* Mg2AgAlS4 (I-42m, no. 121), magnesium-site copper, 1 out of 10: PBEsol+SOC cell spin magnetic moment 0.992 μB, max. atomic spin moment m_s 0.290 μB, largest absolute orbital contribution to an atom's magnetic moment 0.071 μB